Crystal; Case; Method; Remark; Result
a-SiO2 with an OH site density of 4.1 sites/nm²; "reaction AlHMe2 → AlC2H6* + H* (AlHMe2 = hydridodimethylaluminium) at a full inhibitor layer of (dimethylamino)trimethylsilane (bound by SiMe3(NMe2) + H* → SiC3H9* + C2H7N; 2.8 per nm²), lateral cell area: 1.45 nm²"; HSE06-D3(BJ)//r²SCAN+rVV10; "not checked against measurements; one patch of a glass that a learned potential made; the slab has a lower form"; "apparent barrier (transition state vs. separated reactants) -0.08 eV; activation barrier relative to the adsorbed state 0.62 eV; transition-state energy difference between the inhibited and uninhibited surfaces (inhibited − uninhibited, each at its best site) 0.11 eV; energy change of reaction from isolated reactants to adsorbed products -2.17 eV"
clean (111) surface of copper; "(cyclopentadienyl)tris(dimethylamido)hafnium adsorbed on a full inhibitor layer of octylphosphonic acid (bound by OctPO3H2 → PC8H18O3* + ½ H2; 5.4 per nm²), less one molecule per cell,, lateral cell area: 1.48 nm²"; r²SCAN+rVV10; "not checked against measurements; the reference layer relaxed to a lower form"; molecular E_ads, negative for exothermic adsorption -0.61 eV
clean (110) surface of tungsten; "reaction WOCl4 → WOCl3* + Cl* at a full inhibitor layer of (dimethylamino)trimethylsilane (bound by SiMe3(NMe2) → SiC5H14N* + ½ H2; 2.0 per nm²), less one molecule per cell,, 1.48 nm² slab cell, gas phase at 10 Pa"; transition-state theory on r²SCAN+rVV10; "not checked against measurements; an upper limit; with estimated vibrations"; "log10(net TOF / s⁻¹) at 250 °C, without competing reactions 4.1; log10(net TOF / s⁻¹) at 400 °C, without competing reactions 4.0; log10(net TOF / s⁻¹) at 550 °C, without competing reactions 4.0"
bare TiN(100); "reaction Ru(EtCp)2 → C14H17Ru* + H* (by C-H scission, on the surface's metal atoms; Ru(EtCp)2 = bis(ethylcyclopentadienyl)ruthenium) at a full inhibitor layer of phenylphosphonic acid (bound by PhPO3H2 → PC6H6O3* + ½ H2; 4.5 per nm²), 1.78 nm² cell"; r²SCAN+rVV10; "not checked against measurements; from a constrained structure, not a true saddle; its electronic state is in doubt"; activation barrier relative to the adsorbed state 3.68 eV
a-Al2O3 with 7.2 F/nm²; reaction Hf(OtBu)4 → Hf(OtBu)3* + OtBu* (Hf(OtBu)4 = tetrakis(tert-butoxo)hafnium), lateral cell area: 2.22 nm²; rev-vdW-DF2//r²SCAN+rVV10; "not checked against measurements; one patch of a glass that a learned potential made; the slab has a lower form"; energy change of reaction from isolated reactants to adsorbed products -3.42 eV
hydroxylated monoclinic ZrO2(-111), with 4.5 bridging OH per nm²; "reaction O-[C3H9Si]* + HfCl4 → O-HfCl3* + [C3H9Si]Cl at a full inhibitor layer of (dimethylamino)trimethylsilane (bound by SiMe3(NMe2) + H* → SiC3H9* + C2H7N; 3.0 per nm²), 1.33 nm² cell, gas at 10 Pa"; transition-state theory on ωB97M-V//r²SCAN+rVV10; "not checked against measurements; from a constrained structure, not a true saddle; the top may be a constrained point on the way into the layer; with estimated vibrations"; "log10(net TOF / s⁻¹) at 150 °C, without competing reactions -7.2; log10(net TOF / s⁻¹) at 250 °C, without competing reactions -6.2; log10(net TOF / s⁻¹) at 350 °C, without competing reactions -5.5"
(2×1)-reconstructed Si0.5Ge0.5(100) with each dimer atom capped by one H; reaction Si-H* + Hf(NMe2)4 → Si-NMe2* + HfH(NMe2)3 (Hf(NMe2)4 = tetrakis(dimethylamido)hafnium), lateral cell area: 1.22 nm²; r²SCAN+rVV10; "this method missed its lab check on barriers; an approximate top, which may be no true saddle; one random arrangement of the alloy"; "activation barrier relative to the adsorbed state 0.73 eV; apparent barrier (transition state vs. separated reactants) 0.04 eV"
clean (0001) surface of ruthenium; "reaction Hf(NMe2)4 → Hf(NMe2)3* + NMe2* (Hf(NMe2)4 = tetrakis(dimethylamido)hafnium) at a full inhibitor layer of butylsilane (bound by SiH3(nBu) → SiC4H10* + H2; 6.3 per nm²), lateral cell area: 1.57 nm²"; optB88-vdW//r²SCAN+rVV10; "not checked against measurements; a surface atom is drawn up, over an unknown barrier; from a constrained structure, not a true saddle; its electronic state is in doubt; the inhibitors move aside, over an unknown barrier; the reference layer relaxed to a lower form"; "apparent barrier (transition state vs. separated reactants) 6.23 eV; activation barrier relative to the adsorbed state 7.10 eV; transition-state energy difference between the inhibited and uninhibited surfaces (inhibited − uninhibited, each at its best site) 8.79 eV"
OH/NH-covered β-Si3N4(0001), with 6.0 OH nm⁻² and 6.0 NH nm⁻²; reaction O-H* + Ru(C6H6)(chd) → O-Ru(chd)(C6H6·H)* (Ru(C6H6)(chd) = (benzene)(1,3-cyclohexadiene)ruthenium), 1.50 nm² slab cell, gas phase at 10 Pa; transition-state theory on r²SCAN+rVV10; "this method missed its lab check on sticking probabilities; a lower path may exist; the product can fall back, so it assumes a further step that takes 1 s; the slab has a lower form; with estimated vibrations"; "log10(net TOF / s⁻¹) at 150 °C, without competing reactions -19.8; log10(net TOF / s⁻¹) at 250 °C, without competing reactions -18.9; log10(net TOF / s⁻¹) at 350 °C, without competing reactions -18.3; log10(net TOF / s⁻¹) at 450 °C, without competing reactions -17.8"
bare NiAl(110); "MoCl5 adsorbed on a full inhibitor layer of butanethiol (bound by BuSH → C4H9S* + ½ H2; 6.5 per nm²), 0.92 nm² cell"; transition-state theory on rev-vdW-DF2//r²SCAN+rVV10; "not checked against measurements; the adsorbed precursor is ionized, so this holds only at about one per cell; with estimated vibrations"; "Arrhenius E_des for intact molecular desorption at 400 °C 0.90 eV; lg(k_des/s⁻¹), molecular desorption, T = 250 °C 8.2; lg(k_des/s⁻¹), molecular desorption, T = 400 °C 10.1; lg(k_des/s⁻¹), molecular desorption, T = 550 °C 11.3"
clean (111) surface of rhodium; "reaction [C6H5N]H* + Ru(EtCp)2 → [C6H5N]Ru(EtCp)* + EtCpH (Ru(EtCp)2 = bis(ethylcyclopentadienyl)ruthenium) at a full inhibitor layer of aniline (bound by aniline → C6H6N* + ½ H2; 3.0 per nm²), lateral cell area: 0.99 nm²"; rev-vdW-DF2//r²SCAN+rVV10; "not checked against measurements; crowded by its periodic images; its electronic state is in doubt; r2SCAN+rVV10's magnetism here may be an artefact"; activation barrier relative to the adsorbed state 2.56 eV
bare Pt(111); "reaction Ru(tmm)(CO)3 → C7H5O3Ru* + H* (by C-H scission; Ru(tmm)(CO)3 = tricarbonyl(trimethylenemethane)ruthenium) at a full inhibitor layer of acetic acid (bound by AcOH → C2H3O2* + ½ H2; 7.2 per nm²), less one molecule per cell,, 1.67 nm² cell"; rev-vdW-DF2//r²SCAN+rVV10; not checked against measurements; energy change of reaction from isolated reactants to adsorbed products 1.54 eV
pristine amorphous HfO2; "HfCl4 adsorbed on a full inhibitor layer of aniline (bound by aniline → C6H6N* + H*; 1.7 per nm²), less one molecule per cell,, lateral cell area: 1.19 nm²"; rev-vdW-DF2//r²SCAN+rVV10; "not checked against measurements; one patch of a glass that a learned potential made; the reference layer relaxed to a lower form"; molecular E_ads, negative for exothermic adsorption -2.56 eV
model Ru native oxide: disordered RuO2 overlayer on Ru(0001), 3.8 OH per nm²; "tricarbonyl(trimethylenemethane)ruthenium adsorbed on a full inhibitor layer of acetylacetone (enol) (bound by Hacac + OH* → C5H7O2* + H2O; 2.5 per nm²), lateral cell area: 1.57 nm²"; transition-state theory on rev-vdW-DF2//r²SCAN+rVV10; "not checked against measurements; its electronic state is in doubt; one patch of a glass that a learned potential made; with estimated vibrations"; "Arrhenius E_des for intact molecular desorption at 250 °C 0.72 eV; lg(k_des/s⁻¹), molecular desorption, T = 150 °C 9.0; lg(k_des/s⁻¹), molecular desorption, T = 250 °C 10.7; lg(k_des/s⁻¹), molecular desorption, T = 350 °C 11.8"
wurtzite CoO(0001) with 5.7 bridging OH per nm² (a model of cobalt's native oxide); "reaction O-H* + MoO2Cl2 → O-MoO2Cl* + HCl at a full inhibitor layer of 3-hexyne (bound by hexyne + H* → C6H11*; 2.8 per nm²), 1.40 nm² cell, gas at 10 Pa"; transition-state theory on r²SCAN+rVV10; "not checked against measurements; a higher saddle may lie on the way; an unconfirmed saddle; the separated products may be too high; with estimated vibrations"; "log10(net TOF / s⁻¹) at 250 °C, without competing reactions -7.8; log10(net TOF / s⁻¹) at 400 °C, without competing reactions -6.2; log10(net TOF / s⁻¹) at 550 °C, without competing reactions -5.1"
amorphous MoO3 with 4.1 OH per nm² (a model of molybdenum's native oxide); "reaction O-[C4H12NSi]* + MoCl5 → O-MoCl4* + [C4H12NSi]Cl at a full inhibitor layer of bis(dimethylamino)dimethylsilane (bound by SiMe2(NMe2)2 + H* → SiC4H12N* + C2H7N; 2.0 per nm²), 1.46 nm² cell, gas at 10 Pa"; transition-state theory on rev-vdW-DF2//r²SCAN+rVV10; "not checked against measurements; a structure isn't fully relaxed; one patch of a glass that a learned potential made; with estimated vibrations"; "log10(net TOF / s⁻¹) at 250 °C, without competing reactions -3.3; log10(net TOF / s⁻¹) at 400 °C, without competing reactions -2.9; log10(net TOF / s⁻¹) at 550 °C, without competing reactions -2.6"